Computed values

Zn$_2$In$_2$As$_2$SeS (space group Pm, No. 6) (+3.38% [100]/[010] shear strain) was studied in PBEsol, where its reflectance at 589 nm equals 33.86 %, its refractive index at 589 nm equals 3.678, its extinction coefficient at 589 nm equals 0.600, its refractive index at 193 nm equals 1.588 and its extinction coefficient at 193 nm equals 2.193.
Cu$_6$CoNi (space group P$\bar{6}$m2, No. 187) was studied in PBEsol, where its reflectance at 589 nm equals 66.33 %, its refractive index at 589 nm equals 2.153, its extinction coefficient at 589 nm equals 3.955, its refractive index at 193 nm equals 1.061 and its extinction coefficient at 193 nm equals 1.774.
Zr4PdPt3Ge4 (space group Pm) was studied in PBEsol, where its reflectance at 589 nm equals 50.30 %, its refractive index at 589 nm equals 3.768, its extinction coefficient at 589 nm equals 2.755, its refractive index at 193 nm equals 1.948 and its extinction coefficient at 193 nm equals 2.279.
Al$_5$NAs$_2$Sb$_2$ (space group Cm, No. 8) was studied in TPSS, where its reflectance at 589 nm equals 31.38 %, its refractive index at 589 nm equals 3.509, its extinction coefficient at 589 nm equals 0.348, its refractive index at 193 nm equals 1.170 and its extinction coefficient at 193 nm equals 2.405.
Na$_2$MnSnS$_4$ (space group I$\bar{4}$, No. 82) was studied in r²SCAN, where its reflectance at 589 nm equals 17.59 %, its refractive index at 589 nm equals 2.445, its extinction coefficient at 589 nm equals 0.018, its refractive index at 193 nm equals 2.129 and its extinction coefficient at 193 nm equals 1.395.
Within PBEsol, Hf$_2$VSi$_2$ (space group P4/mbm, No. 127) is found to have a reflectance at 589 nm of 50.59 %, a refractive index at 589 nm of 3.207, a refractive index at 193 nm of 2.129 and an extinction coefficient at 193 nm of 2.500.
Within PBEsol, MnIn$_{12}$ (space group Im$\bar{3}$, No. 204) (at a pressure of 1 GPa) is found to have a reflectance at 589 nm of 83.31 %, a refractive index at 589 nm of 1.893, an extinction coefficient at 589 nm of 6.082, a refractive index at 193 nm of 0.202 and an extinction coefficient at 193 nm of 1.900.
Within EV93, Hf$_3$NbC$_2$Si$_2$ (space group P$\bar{6}$m2, No. 187) is found to have a reflectance at 589 nm of 50.64 %, a refractive index at 589 nm of 3.417, an extinction coefficient at 589 nm of 2.860, a refractive index at 193 nm of 2.063 and an extinction coefficient at 193 nm of 2.292.